DFT results

α-cristobalite SiO<sub>2</sub>(101) slab bearing 4.9 single silanols (≡Si-OH) per square nanometer of surface, band of the torsion of OH bonded to Si (mixed with the Si-O stretch of OH bonded to Hf and Si; bend of OH bonded to Hf; one mode per cell) at the reacting site before the step O-HfCl2(OH)* + H2O → O-HfCl(OH)2* + HCl (earlier: HfCl4 binds at O-H and loses Cl as HCl, then H2O replaces the grafted group's Cl with OH, releasing HCl), computational cell 1.6 nm² in area
functional: rev-vdW-DF2
remark: such values missed their lab check in r2SCAN+rVV10
harmonic frequency: 791 cm^-1